Computed values

## ZnTe (space group F-43m), interstitial Mg
HSE06 results
remark: the guest may have taken a host atom's site
nearest-neighbor Mg-Zn distance (charge state 0): 2.68 Å